{"formula": "GeSe2 (amorphous)", "case": "one H2O molecule, at one cell's bottleneck, in a ring of 10 Ge and 10 Se atoms, centred 2.46 Å from the nearest atom of the undisturbed glass, closest contact H to Se 2.33 Å", "xc": "r²SCAN+rVV10", "remark": "not checked against measurements; a learned potential made the glass; one of the path's saddles is unconfirmed, so the barrier may be too low", "activation energy for permeation, from the gas phase to the top of the easiest path through the glass [eV]": -0.08, "percolation barrier for diffusion through the glass, measured from the deepest site [eV]": 0.58, "ZPE correction to the activation energy of permeation [eV]": 0.05}
{"formula": "amorphous Ga-Zn-O with Ga:Zn = 2:1", "case": "O atom (bonded to 1 Ga and 2 Zn; 2.85 Å from the defect) at an O vacancy (charge 0; the missing O was bonded to 3 Ga; nearest metals Ga at 1.4 Å, Ga at 1.5 Å, Ga at 2.8 Å, Ga at 3.4 Å and Ga at 3.6 Å)", "xc": "LAK on r²SCAN geometries", "remark": "such values missed their lab check; a learned potential made the glass; includes a lasting rearrangement of the glass; the sign means little, as η is near 1", "C_Q(¹⁷O) [MHz]": -3.51}
{"formula": "dissociation of adsorbed CH3CH(CH3)NH2 into adsorbed CH3CH(CH3)NH and H on the Co/Si-terminated CoSi2(110) surface", "xc": "optB88-vdW//rev-vdW-DF2", "remark": "the same calculation in rev-vdW-DF2 missed its lab check", "reaction barrier measured from the adsorbed reactant [eV]": 0.92, "ETS relative to the gas-phase reactant [eV]": -0.42}
{"formula": "amorphous SiO2 with a surface OH density of 4.1 nm⁻²", "case": "etch step (*O)SiF3 + CHF3(g) → *OCHF2 + SiF4(g) (CHF3 breaking the last Si-O back bond; once the site has reacted with 2 HF), initial d(Si-F) = 1.56, 1.57, 1.57 Å and d(Si-O) = 1.60 Å at the reacting Si, 1.60 Å bond broken, cell area 1.45 nm²", "xc": "transition-state theory on HSE06-D3(BJ)//r²SCAN+rVV10 with a ωB97M-V cluster correction", "remark": "r2SCAN+rVV10 missed its lab check on barriers; one patch of a glass that a learned potential made; one site of one small amorphous model; the saddle may be that of another motion; the surface is metastable, as it has a lower form", "log10 of the reaction rate per free site in s⁻¹ from the gas phase at 1 Torr and 25 °C": -30.2, "log10 of the reaction rate per free site in s⁻¹ from the gas phase at 1 Torr and 250 °C": -16.5, "log10 of the reaction rate per free site in s⁻¹ from the gas phase at 1 Torr and 600 °C": -9.0, "log10 k (k in s⁻¹, reaction from the adsorbed state, 25 °C)": -23.0, "log10 k (k in s⁻¹, reaction from the adsorbed state, 250 °C)": -7.8, "log10 k (k in s⁻¹, reaction from the adsorbed state, 600 °C)": 0.3}
{"formula": "hydroxylated α-Al2O3(0001), with 15.3 bridging OH per nm²", "case": "band of the O-H stretch of hydrogen-bonded OH bonded to two Al (the higher in wavenumber of 2 such; one mode per cell) at the reacting site before the step O-SiMe3* + TiCl4 → O-TiCl3* + SiMe3Cl (earlier: SiMe3(NMe2) binds at O-H and loses NMe2 as HNMe2), 1.4 nm² cell", "xc": "PBEsol", "average bond length for the stretching mode [Å]": 0.971}
{"formula": "diamond-cubic Ge", "case": "Bi–H complex (Bi_{Ge}–H_{i}), at the measured lattice, charge 0, C3v symmetry, local vibrational mode: the 2nd highest of 2, a bend or wag of H across its bond to Ge, 2-fold degenerate", "xc": "r²SCAN", "remark": "the cell may be too small", "harmonic vibrational frequency [cm-1]": 744, "harmonic vibrational frequency (64-site supercell, single k-point) [cm-1]": 753, "harmonic wavenumber with deuterium substituted for the hydrogen atom of the defect [cm-1]": 528}
{"formula": "Ru(0001) clean surface", "case": "reaction Pt(MeCp)Me3 → Pt(MeCp)Me2* + Me* (dissociative adsorption), 1.01 nm² surface cell", "xc": "r²SCAN+rVV10", "remark": "not checked against measurements", "adsorption energy before reaction, E(adsorbed) − E(separated) [eV]": -1.77}
{"formula": "Ag", "sg": "No. 225", "case": "Cl bound to a monovacancy, exposed to Cl2 gas at 1 bar, equilibrium vacancy population, compound formation suppressed", "xc": "r²SCAN+rVV10 on rescaled r²SCAN geometries", "remark": "not checked against measurements", "log10 of the equilibrium concentration of dissolved Cl in atoms per host atom at 400 °C": -2.6, "log10 of the equilibrium concentration of dissolved Cl in atoms per host atom at 800 °C": -2.9}
{"formula": "(0001) face of beta-Si3N4 carrying 6.0 NH2 sites and 6.0 NH sites per nm²", "case": "band of the N-H stretch of NH bonded to two Si (one mode per cell) at the reacting site after the step N-H* + HfI4 → N-HfI3* + HI, cell area 1.5 nm²", "xc": "PBEsol", "remark": "the product may have lower forms", "average bond length for the stretching mode [Å]": 1.024}
{"formula": "CF4 adsorbed on hydroxylated bixbyite In2O3(111), with 3.4 bridging OH per nm²", "case": "coverage 0.56 per nm², intact", "xc": "r²SCAN+rVV10", "remark": "not checked against measurements", "adsorption energy E_ads (negative = exothermic) [eV]": -0.35}
{"formula": "hydroxylated wurtzite ZnO(0001), with 5.6 bridging OH per nm²", "case": "Ti atom (in C9H21O3Ti; bonded to 3 O, and to 2 O of the surface) of the adsorbed product of the step O-H* + Ti(OiPr)4 → O-Ti(OiPr)3* + iPrOH, coverage 0.92 per nm²", "xc": "r²SCAN ΔSCF on r²SCAN+rVV10 geometries", "remark": "its lab check passed, but had no case like this; the slab has an unscreened polarization field; the slab's own field lowers the top's lines by roughly 0.2 eV against the substrate's; its calibration, in a metal, may not carry over; the product may have lower forms; less sure for a transition metal in a compound", "Ti 2p3/2 binding energy (referenced to the vacuum level of the adsorbate-free surface, calibrated to one measured line) [eV]": 459.55}
{"formula": "(01-12) surface of α-AlF3 at its pentacoordinate site", "case": "reaction Al(CH3COO)3* → Al vacancy + Al(CH3COO)3(g) at a top Al atom (originally bonded to 5 F), 1.92 nm² surface cell", "xc": "r²SCAN+rVV10", "remark": "not checked against measurements; a state may be metastable", "desorption energy (E_des) of the etch product [eV]": 5.80}
{"formula": "cubic CdTe", "case": "F-for-Te substitution (F_{Te}), net magnetization 1 μB (q = 0), 0 μB (q = -1)", "xc": "DD-r²SCAN", "remark": "one charge is never the lowest (negative U); it has rearranged away from the named sites; such values missed their lab check", "vertical optical ionization energy, electron to the conduction band, initial charge state -1 [eV]": 1.29, "vertical optical emission energy, defect to valence band, charge -1 before capture [eV]": 0.51, "vertical photoionisation energy for hole release from charge state 0 [eV]": 1.78}
{"formula": "clean diamond(100) in the symmetric-dimer (2×1) structure", "case": "surface C atom (bonded to 3 C, and to C of the adsorbate; 0.1 Å above the adsorbate-free surface's top heavy atom; one of 4 alike) beside intact adsorbed pyridine, 0.99 nm⁻² coverage", "xc": "PBEsol ΔSCF on r²SCAN+rVV10 geometries", "C 1s binding energy (referenced to the vacuum level of the adsorbate-free surface, calibrated to one measured line) [eV]": 290.45, "C 1s binding energy shift relative to the substrate peak [eV]": -0.61}
{"formula": "amorphous InGaZnO4 with 6.9 OH/nm²", "case": "band of the Si-O stretch of O bonded to Ga and Si (mixed with the Ga-O stretch of O bonded to Ga and Si; one mode per cell) at the reacting site before the step O-H* + O-SiMe2(NMe2)* → (O)2SiMe2* + HNMe2 (earlier: SiMe2(NMe2)2 binds at O-H and loses NMe2 as HNMe2), cell area 1.2 nm²", "xc": "r²SCAN+rVV10", "remark": "such values missed their lab check in r2SCAN+rVV10; one small patch, and a learned potential made the glass", "harmonic frequency [cm-1]": 999}
{"formula": "clean Rh(111) surface", "case": "band of the antisymmetric deformation of CH3 bonded to two Rh (the higher in wavenumber of 2 such; one mode per cell) at the reacting site before the step Me* + H* → CH4 (earlier: CH4 dissociates at a bond to H), cell area 1.0 nm²", "xc": "r²SCAN+rVV10", "remark": "not checked against measurements", "integrated IR absorption intensity per cell, polarised along the surface normal [km/mol]": 0.0}
{"formula": "clean Cu(100) surface", "case": "S atom (bonded to H and C, and to 2 Cu of the surface) of intact adsorbed EtSH, 0.99 nm⁻² coverage", "xc": "RPBE ΔSCF on r²SCAN+rVV10 geometries", "remark": "not checked against measurements", "core-level S 2p3/2 binding-energy shift (relative to S bonded to H and C in gaseous EtSH, after adding the adsorbate-free surface's work function) [eV]": -0.81}
{"formula": "the aqueous cleavage of the Si-N bond of SiF3-NHSiH3 (a cluster model of silicon nitride) by HF", "case": "1 further explicit water, etchant at 1 mol/L, associative path", "xc": "LC-ωPBE-D3(BJ)/SMD//B3LYP-D4", "remark": "this method missed its lab check", "ΔG(separated reactants → reactant complex) at 25 °C [kJ mol⁻¹]": 25.8, "Gibbs free energy of the first transition state (Si-F bond formation and H transfer) relative to the separated reactants at 25 °C [kJ mol⁻¹]": 34.0, "ΔG(INT1, adduct) at 25 °C relative to separated reactants [kJ mol⁻¹]": 28.6, "ΔG of TS2 vs. separated reactants (H transfer, 25 °C) [kJ mol⁻¹]": 50.8, "Gibbs free energy change from the separated reactants to the second intermediate, an adduct, at 25 °C [kJ mol⁻¹]": -28.2, "relative Gibbs energy of the third transition state (Si-O bond formation, 25 °C, separated reactants = 0) [kJ mol⁻¹]": -16.7}
{"formula": "oxygen vacancy near the a-SiO2/a-InGaZnO4 interface (model 2)", "case": "within non-crystalline InGaZnO4, 0.5 Å from interface no. 1", "xc": "TASK", "remark": "one site in one model; shallow levels aren't counted; includes a wider rearrangement of the stack; a lower structure may be missing", "q at EF = E_CBM of amorphous InGaZnO4 [e]": -2}
{"formula": "amorphous In-Ga-O with In:Ga = 1:2", "case": "In atom (bonded to 5 O at 2.05 to 2.16 Å), pristine, quenched model 6", "xc": "r²SCAN with semicore states", "remark": "such values missed their lab check, which had only other elements; a learned potential made the glass", "QCC C_Q for In-115 [MHz]": 96}
{"formula": "reaction Al(hfac)I2* → AlI2* + hfac* on Al/Cu-terminated η2-CuAl(001) (axes b < c < a)", "case": "hfac: hexafluoroacetylacetonate", "xc": "optB88-vdW//rev-vdW-DF2", "remark": "this method puts whole depositions too far uphill", "ΔE of reaction with adsorbates at infinite separation [eV]": 0.15}
{"formula": "monoclinic ZrO2", "sg": "P21/c", "case": "Cl on O's site next to Si on Zr's site, charge 0, spin 1/2, on the O site with 3 Zr at a mean 2.09 Å, about C1 symmetry, nucleus: Zr with 7 O at 2.07 to 2.27 Å, 3.18 Å from the atom with the most spin", "xc": "DD-PBE0 on HSE06 geometries", "remark": "not checked against measurements; this charge is never the stable one", "CQ(⁹¹Zr) [MHz]": -14.1}
{"formula": "Hf_Ti in a-TiB2", "case": "sample mean, one value per site", "xc": "r²SCAN", "remark": "not checked against measurements; a learned potential made the glass; sites were chosen for an easy hop of the host's atom", "binding energy to a neighboring Ti vacancy (positive = attractive) [eV]": 0.17, "barrier to jump into a neighbouring Ti vacancy [eV]": 1.75, "Q − Q_self for the vacancy hop, with Ti as the self-diffusing atom (barrier difference less binding) [eV]": -0.13}
{"formula": "W substituted on the Co sublattice at the Si-terminated CoSi2(111) ‖ β-Si3N4(0001) coincidence interface", "case": "1 solute per 0.49 nm², 4:1 surface unit cell match, twist angle 0°, Si3N4 strain -1.2% and -1.2%", "xc": "RPBE", "remark": "the same calculation in r2SCAN missed its lab check; an idealized interface, with no sites tried inside the Si3N4; depends on the coverage, as the cell is narrow; the fracture surfaces are metastable", "solute-induced change in the work of separation per solute atom in the Rice-Wang model, solute on the CoSi2 side after fracture (negative = embrittling) [eV]": 0.20}